[DFT (PBEsol)] Ge2Si3 in C2/m, (001) surface, d_slab = 10.6 Å, hydrogen termination: theoretical lowest direct band-gap energy E_dir = 1.162 eV
[DFT-LDA] Pd, film, in (10-10) orientation,, thickness: approx. 9 Å: DOS near E_F (about ±0.2 eV) = 1.673 states/eV per atom
[PBE0] TiHfSrBaO6 in I-4: theoretical band gap E_g = 4.83 eV
[r2SCAN meta-GGA] Pb5S3Se2 in C2/m, neutral S interstitial (S_i), 30 atoms/cell: largest displacement of a host atom = 1.007 angstrom
[DFT-LDA] alpha-NaFeO2-type HfSrN2, (11-20) surface, 6.6 Å thick layer: mean nearest-neighbour distance = 2.157 angstrom, vertical distance between the film's topmost and bottommost nuclei = 5.470 angstrom, smallest interatomic separation = 2.012 angstrom
[DFT (PBEsol)] Hg3SeTe2 in I-4m2: average volume per atom = 32.8 Å³ per atom
[HSE06 hybrid DFT] SnGeSi4 in Imm2, (010) surface, d_slab = 6.1 Å, hydrogen termination: theoretical band gap E_g = 1.80 eV
[DFT (PBEsol)] NiCoMoSi3 in R3m, substitutional Fe on the Co site (Fe_Co), 25% Fe substitution: cell parameter a = 3.790 angstrom, c-axis length = 19.35 angstrom, average bond length at the dopant site (8 nearest neighbors) = 2.333 angstrom, ΔV_atom/V_atom = 0.166 %
[DFT (PBEsol)] Al2TaSc in Pmn2_1, (100) surface, 3.8 Å thick layer: mean nearest-neighbour distance = 2.653 angstrom, vertical distance between the film's topmost and bottommost nuclei = 2.392 angstrom, smallest interatomic separation = 2.597 angstrom
[DFT (PBEsol)] CrTiC2 in R-3m, neutral Cr on the Ti site (Cr_Ti), 28 atoms/cell (remark: doubtful): average nearest-neighbor outward relaxation at the defect site = -0.036 angstrom, largest displacement of a host atom = 0.075 angstrom
[DFT (PBEsol)] MoWSi4 in Cmme: cell parameter a = 4.522 angstrom, lattice constant b = 7.820 angstrom, c-axis length = 9.050 angstrom, density ρ = 8.138 g cm⁻³, mean nearest-neighbour distance = 2.589 angstrom, smallest interatomic separation = 2.580 angstrom
[DFT (PBEsol)] Mo2Nb in P-3m1 (remark: without LO-TO splitting): highest phonon wavenumber at q = 0 (without LO–TO splitting) = 217 cm^-1
[PET-OMat-S+D3(BJ) (machine-learned potential)] SnZrS3Se in P3m1, substitutional In on the Sn site (In_Sn), 1/4 substitution: substitution energy = 0.51 eV
[optB88-vdW] Ta6C2N in P312: DOS near E_F (about ±0.4 eV) = 0.346 states/eV per atom
[HSE06@PBE] pyrite-type MgTe2, substitutional I on the Te site (I_Te), 1/16 substitution: theoretical HOMO-LUMO gap = 0.943 eV, total spin moment m_s of the cell = 1 μB, highest spin moment of any atom = 0.274 μB
[DFT (PBEsol)] NbTaC2 in C2/m, (010) surface, 6.3 Å thick layer: WF = 4.18 eV
[MACE-MPA-0 (machine-learned potential)] InSc3O6 in R3: bulk elastic modulus = 164 GPa
[DFT (PBE)] Na3Cl2Br in P-6m2: single-crystal elastic constant C13 = 9.95 GPa, single-crystal elastic constant C33 = 52.79 GPa, single-crystal elastic constant C44 = 4.21 GPa, Poisson's ratio from the Hill-averaged bulk and shear moduli = 0.327, polycrystalline longitudinal elastic wave velocity v_l = 3.692 km s⁻¹, v_t (polycrystal) = 1.874 km s⁻¹
[DFT (PBEsol)] PbSi4C5 in R3m: cell parameter a = 3.197 angstrom, c-axis length = 39.69 angstrom, density ρ = 5.382 g cm⁻³, mean nearest-neighbour distance = 1.903 angstrom, mean separation ⟨d⟩ between silicon and its 4 closest neighbors = 1.924 angstrom
[DFT (PBEsol)] Hf2ZrTi3NiAl2 in Pm: average volume per atom = 17.6 Å³ per atom
[DFT (PBE)] Cd2SSe in R-3m, (11-20) surface, 4.0 Å thick layer: surface energy γ = 0.31 J m⁻²
[DFT (PBEsol)] CuAu-type GaInAs2, substitutional Zn on the Ga site (Zn_Ga), 1/8 substitution: cell parameter a = 4.145 angstrom, c-axis length = 5.901 angstrom, average bond length at the dopant site (4 nearest neighbors) = 2.452 angstrom, ΔV_atom/V_atom = -0.534 %
[DFT-LDA] rhombohedral LaAlO3 in R-3c, N substituting for O, 8.33% N: theoretical maximum gap around the Fermi energy = 2.515 eV, theoretical HOMO-LUMO gap = 0.000 eV; vs experimental value: undoped LaAlO3 (perovskite, R-3c): band gap = 5.6 eV
[PET-OMat-S (machine-learned potential)] InAlS3 in R3c: bulk elastic modulus = 80 GPa